Simulation summary

r²SCAN+U run on alpha-Mn₂V₂O₇ finished: 300 K effective density of valence-band states NV = 1.9e+20 cm⁻³, spacing between the uppermost valence band and the next one of like spin = 0.02 eV, depth of the opposite-spin valence-band top below the VBM = 2.02 eV
r²SCAN+rVV10 run on BiZnO₂F (P2₁/m) finished: energy offset between the first and second valence bands = 0.00 eV